Calculated properties

At the r2SCAN meta-GGA level, La2Mg4RuCu [Amm2] shows a width of hyperbolic range of 0.00 eV and a mean interband ε2 from 800 to 2500 nm of 38. At the r2SCAN+U level, CuCdPtO₄ [Imma] shows a field gradient Vzz (Cu) of -14.5 ×10²¹ V/m², a field gradient's asymmetry (Cu) of 0.17, a quadrupole coupling size (Cu) of 77.2 MHz, a highest NQR line (Cu) of 38.8 MHz, a field gradient Vzz (Cd) of 2.97 ×10²¹ V/m² and a field gradient's asymmetry (Cd) of 1. According to r2SCAN meta-GGA, Zr12AgAl3 [P4/mmm] has a nearest neighbours (Zr–Al) of 3.06 Å, a nearest neighbours (Zr–Zr) of 3.07 Å and a nearest neighbours (Zr–Ag) of 3.10 Å. At the r2SCAN+U+rVV10 level, FrBiMnCl₆ [P312] shows a sizes of spin moments (with spin-orbit coupling, Mn) of 4.50 μB and a net spin moment (with spin-orbit coupling) of 5.00 μB per formula unit. According to r2SCAN meta-GGA, Ta3Mo2Ir [P4/mmm] has an absorption of a small sphere in water (400 to 700 nm) of 11 μm²/μm³ and an absorption of a small sphere in water (700 to 1350 nm) of 3.1 μm²/μm³. According to r2SCAN meta-GGA, Sr₂Pd₂Zn [C2/c] has an elastic constant (C46) of 4.8 GPa. At the r2SCAN+U level, monoclinic divanadium trioxide shows a nearest neighbours (V–O) of 1.94 Å. At the r2SCAN meta-GGA level, K₃CaIr₂O₉ [P6₃/mmc] shows a cohesive energy with spin-orbit coupling of 4.37 eV/atom.